Calculated properties

Compound, Space group, Method, Remark, Theoretical band gap [eV]
NiPt2P6, Pbca, r²SCAN, -, 0.19
CsMgBi, Pnma, HSE06, -, 0.62
Hf6Sn3C4, R3m, r²SCAN, -, 0.00
Rb2Mg2(SO4)3, P213, r²SCAN, -, 6.65
MgBe12C5N2, P-3m1, an optimally tuned hybrid, -, 2.46
YBi2CuO4Br2, I-4m2, HSE06, -, 1.97
Sm2RuGe, Amm2, r²SCAN, 4f levels left out, 0.00
ordered Sn0.1Si0.9, P21, HSE06, -, 0.97
RbAl6Si2F27, P63/mmc, r²SCAN, -, 8.08
Li3CuO2, P42/mcm, r²SCAN, -, 2.13
MgAl2GeN4, Pc, G0W0 with spin-orbit coupling, -, 5.20
Si(HPO4)2, P1, r²SCAN+rVV10, -, 6.69
Cu4MoO5, P-43m, HSE06, -, 3.60
KZnH3, C2/c, HSE06, -, 5.37
GaZrSe3, P-3m1, r²SCAN+rVV10, -, 0.27
Rb12K12AgO6Cl11, C2, HSE06, -, 2.63
Sr5Si2N6, C2/m, HSE06, -, 2.60
ordered BSe0.5S0.5, R3m, HSEsol, -, 3.06
IrPd2TlAl2, P4/nmm, r²SCAN, -, 0.00
MgBeF4, Cmcm, r²SCAN, -, 8.19
Mg3BN3, P4/mmm, HSE06, -, 1.26
La3Cu3Sb4, I-43d, HSE06 with spin-orbit coupling, -, 0.40
LuIn3O6, R-3, r²SCAN, -, 2.31
NaLiTe, Pnma, DD-r²SCANH with spin-orbit coupling, -, 3.89
Cd2PoSe, I-42d, HSE06, -, 0.61
B6PoO12, R-3, HSE06, -, 3.51
Ni2Pd6CuAu3Al6, Amm2, r²SCAN, -, 0.00
LaBi4CrV5W3O32, P1, HSE06, -, 2.59
Pt5Ag4B, P31m, r²SCAN, -, 0.00
Ca5Ag12ZnTe12, P-31m, HSEsol, -, 0.71
HfTaGaB3, Cmcm, r²SCAN, -, 0.00
CsK2Ag2H4I4F5, P-42m, r²SCAN, -, 3.14